Computed values

Within HISS, Au1 Ru2 Y3(110) surface in #123 (slab thickness = 4.8 Å) is found to have a calculated bandgap of 0.00 eV.